CdGeNi4 in P-6m2 was studied in PBEsol, where its density of states within about 0.2 eV of the Fermi level equals 0.660 states/eV per atom.